First-principles data

Within PET-OMAD-S (machine-learned potential), rhombohedral WRu$_4$NiAl$_2$ in R$\bar{3}$m, No. 166 (biaxial ε$_∥$ = +1.2%, (10$\bar{1}$0) plane) is found to have an average volume per atom of 13.5 A^3/atom.
tetragonal TiTa$_4$Fe$_5$ in P4/mmm, No. 123 (biaxial ε$_∥$ = -1.2%, (001) plane) was studied in PET-OMat-S (machine-learned potential), where its average volume per atom equals 13.9 A^3/atom.
tetragonal NbRu$_4$Mo$_5$ in P4/mmm, No. 123 was studied in r²SCAN, where its average volume per atom equals 15.3 A^3/atom.
Bi2Si3O9 in P63/m (+1.2% uniaxial strain along [1-100]) was studied in r²SCAN, where its average volume per atom equals 13.9 A^3/atom.